First-principles data

At the RPBE//rev-vdW-DF2 level, the elementary step cyclo[C(CHCHO)CHCHCHCH]* → cyclo[C(CHCH)CHCHCHCH]* + O* on the Rh(100) surface shows an E_a from the adsorbed reactant of 1.38 eV and a saddle-point energy with respect to the gaseous reactant of -1.26 eV.
At the optB88-vdW//rev-vdW-DF2 level, the reaction IrF5* → IrF4* + F* on Ir(100) (remark: the same calculation in rev-vdW-DF2 missed its lab check) shows an E_a from the adsorbed reactant of 0.36 eV.
According to RPBE//rev-vdW-DF2, the reaction Ru(Me-amd)2(CO)2* → Ru(CH3NC(CH3)NCH2)(Me-amd)(CO)2* + H* on Ru(10-15) precovered with 5.9 O per nm² (1.69 nm² cell, Me-amd: N,N'-dimethylacetamidinate) (remark: the layer rearranges into a higher form than its reference, and a lower one may exist; the search may have missed a lower arrangement of the layer; the reactant is unbound in this method, so this means little) has an E_a from the adsorbed reactant of 1.04 eV.
According to r2SCAN+rVV10//rev-vdW-DF2, the formation of CH3N(CH2)NH2* and H* from (CH3)2NNH2* on the Mo(110) slab with EtCp preadsorbed at a surface density of 2.3 nm⁻² (surface cell area 1.75 nm²) (remark: the same calculation in rev-vdW-DF2 missed its lab check on clean surfaces' barriers) has an E_a from the adsorbed reactant of 0.65 eV.